1. monoclinic Ge3MoTe3O2F16 (C2, No. 5): DD-r2SCANH with spin-orbit coupling lowest direct band-to-band transition energy minus band gap in DD-r2SCANH 0.01 eV
2. MgIn10Se8S8 (R-3m): DD-r2SCANH with spin-orbit coupling lowest direct band-to-band transition energy minus band gap in DD-r2SCANH 0.04 eV
3. orthorhombic lithium telluride (Pnma, No. 62): DD-r2SCANH with spin-orbit coupling lowest direct band-to-band transition energy minus band gap in DD-r2SCANH 0.41 eV
4. HgHfN2 (R-3m): DD-r2SCANH with spin-orbit coupling lowest direct band-to-band transition energy minus band gap in DD-r2SCANH 0.99 eV
5. tetragonal Li4Ag5CuCd4In8Ga2S24 (P-4, No. 81): DD-r2SCANH with spin-orbit coupling lowest direct band-to-band transition energy minus band gap in DD-r2SCANH 0.08 eV
6. pyrochlore indium germanate: DD-r2SCANH with spin-orbit coupling lowest direct band-to-band transition energy minus band gap in DD-r2SCANH 0.00 eV
7. monoclinic BaSr2Nb6F20 (C2/c, No. 15): DD-r2SCANH with spin-orbit coupling lowest direct band-to-band transition energy minus band gap in DD-r2SCANH 0.00 eV
8. beta-NaFeO2-type lithium indium diselenide: DD-r2SCANH with spin-orbit coupling lowest direct band-to-band transition energy minus band gap in DD-r2SCANH 0.00 eV